Calculated properties

* TiAuZn in P-3m1, on the lattice of TiRhZn: HSE06 calculated bandgap energy 0.0 eV
* Si5Ge3Sn2 in R3m, at 2 GPa: PET-OMat-S (machine-learned potential) (remark: without LO-TO splitting) maximum zone-center phonon frequency (no LO-TO splitting) 482 1/cm